Calculated properties

Formula & Symmetry & Method & net spin moment [μB per atom] \\
\hline
SrPt3As & P4mm & PBE & 0.00 \\